[PBEsol on HSE06 geometries] wurtzite aluminum nitride, vacancy on the Al sublattice neighboring Zn incorporated on the Al sublattice, charge -1, spin 3/2, about Cs symmetry, nucleus: Al with 4 N at 1.87 to 1.89 Å, 3.75 Å from the atom with the most spin, mean of 2 alike: quadrupole coupling eQVzz/h of ²⁷Al = -3.46 MHz, net spin on the atom (in its Voronoi cell) = 0.002 electrons
[PBEsol on HSE06 geometries] sapphire (alumina), F incorporated on the O sublattice neighboring C incorporated on the O sublattice, charge +1, spin 1, about C1 symmetry, nucleus: Al with 5 O at 1.85 to 1.99 Å and 1 C at 1.97 Å, 1.97 Å from the atom with the most spin (remark: the ground state is unsure): quadrupole coupling eQVzz/h of ²⁷Al = -7.97 MHz, net spin on the atom (in its Voronoi cell) = 0.038 electrons